Simulation summary

crystal, space group, case, theory, remark, result
ordered Ta0.5Nb0.5MoP2, Pmm2, -, GGA-PBEsol, -, N(E) within ~0.2 eV of EF 0.421 states/eV per atom
Ba3ZrTi2O9, P4mm, "+2.25% biaxial strain in the (001) plane, other dimensions held", rigid-ion Morse (force field), doubtful, elastic strain energy 15.27 meV/atom; mean in-plane stress (negative in compression) 7.527 GPa
intermetallic Au2CuSn3, P-3m1, -, SevenNet-l3i5 (machine-learned potential), -, volume 22.3 Å^3/atom
Hf4ZrCN4, R3m, -1% biaxial strain in the (0001) plane, GGA-PBE, -, volume 11.8 Å^3/atom
zirconium germanate, P-421m, -, MACE-MPA-0+D3(BJ) (machine-learned potential), -, elastic tensor component C44 94.81 GPa; VRH Poisson's ratio 0.291; isotropic aggregate VP 7.477 km s⁻¹; transverse sound velocity vt of the polycrystalline aggregate 4.060 km s⁻¹; elastic Debye temperature θD 601.3 K
PbSnO2, P4mm, -, PBEsol+D3(BJ), -, lowest zone-centre optic mode frequency (negative when imaginary) 104.5 cm⁻¹
W4Cu3, Fmm2, -, EAM (force field), doubtful: it relaxed to a cell whose proportions differ from the given one's by over 8%, lowest zone-centre optic mode frequency (negative when imaginary) 14.97 cm⁻¹
V2CO, P4/mmm, -, GGA-PBE, not the ground state, N(E) within ~0.2 eV of EF 0.818 states/eV per atom; average Fermi velocity 3.126 10⁵ m/s; spin polarization around the Fermi energy 13.04 %; largest local spin magnetic moment μ_spin 1.039 Bohr magnetons